Calculated properties

With r2SCAN, we obtain for BN: monolayer hexagonal BN with 3 C added and 2 N removed, structure 2b9934 an energy relative to the starting structure of -5.14 eV.
With PBEsol, we obtain for Si: silicon with 2 C and 1 H added, and 2 Si removed, in charge state +1, structure b9d3d7 an energy relative to the starting structure of -1.72 eV.